Computed values

When a neutral Co-on-Ni antisite (site 3 of 3) in CoNi7 in P-6m2 (24-atom cell) is calculated with DFT-HSE06 (remark: doubtful: the cells may be in different spin or electronic states, so their differences needn't come from the stated change), the DOS near EF (about ±0.4 eV) is 0.281 states/eV per atom, the spin polarization near the Fermi level is -31.33 %, the net spin magnetic moment per cell is 24.32 μB and the maximum local spin moment is 2.185 μB.

We ran DFT (LDA) on Ga2SSeTe(010) surface in Cm, #8 (9.7 Å thick layer) and found that its ionisation energy is 5.68 eV.

When Cd2Li2PSb in R3m, #160 is calculated with DFT-PBEsol, the computed HOMO-LUMO gap is 0.000 eV.

We ran DFT-PBEsol on BiInPd2Ti2(110) surface in I-42d, #122 (8.8 Å thick layer) and found that its workfunction is 4.11 eV.

When Mg substituting for Ti in Ag2Ti2HfS6 in P-31m (16.7% Mg) is calculated with DFT-r2SCAN, the a-axis lattice constant is 6.164 Å, the c-axis lattice parameter is 6.476 Å, the mean dopant–neighbour distance over the 6 closest atoms is 2.562 Å and the relative change in volume per atom is 0.897 %.

We ran B1WC on GaLa3MnS7 in P63, #173 (remark: not the ground state) and found that its maximum local spin moment is 4.382 μB.

We ran DFT-PBEsol on the (11-20) surface of CdZn4Se4Te in R3m (8.2 Å film) and found that its ionisation energy is 5.50 eV.

When Ge3Ru4Ti(100) surface in I4/mmm, #139 (10.6 Å thick layer) is calculated with BEEF-vdW, the workfunction is 4.86 eV.